DFT results

According to r2SCAN+rVV10, a (100)-oriented ordered GaAl2O5 surface [Pnnm, no. 58] has an electron affinity χ from a semilocal functional of 4.22 eV and a depth of the valence band maximum below the vacuum level in semilocal DFT of 8.48 eV.
At the r2SCAN+rVV10 level, a (010)-oriented ordered AgBiSe0.5S1.5 surface [Imm2, no. 44] (remark: the crystal distorts in a learned potential) shows an electron affinity χ from a semilocal functional of 4.16 eV and a depth of the valence band maximum below the vacuum level in semilocal DFT of 4.35 eV.
At the r2SCAN+rVV10 level, a (131)-oriented Na3Pr2YO6 surface [C2/m, no. 12] (remark: 4f levels left out) shows an electron affinity χ from a semilocal functional of 0.19 eV and a depth of the valence band maximum below the vacuum level in semilocal DFT of 4.76 eV.
At the r2SCAN+rVV10 level, a (10-12)-oriented PbYIO6 surface [P-31c, no. 163] (remark: about 0.5 eV less on a face of like energy; a learned potential puts a cut that couldn't be used 0.33 J/m² lower; the crystal distorts in a learned potential) shows an electron affinity χ from a semilocal functional of 4.23 eV and a depth of the valence band maximum below the vacuum level in semilocal DFT of 6.55 eV.